Computed values

Crystal; Case; Method; Remark; Result
oxygen vacancy (V_O) in the vicinity of the HfO2/Ge(001) interface; 0.4 Å into the amorphous HfO2 from interface 1, the upper (001) face of Ge against HfO2, at a site bonded to 2 Ge + 1 Hf; HSE06; "one site in one model; this method missed its lab check"; 73Ge isotropic hyperfine interaction at the main spin-bearing atom, charge state -1 -295.8 MHz
V_Ge near the SiO2/Ge(001) interface; 3.4 Å on the Ge side of interface 1, site bonded to 4 Ge atoms; HSE06; "one site in one model; this method missed its lab check"; 73Ge isotropic hyperfine interaction at the main spin-bearing atom, charge state +1 -140.8 MHz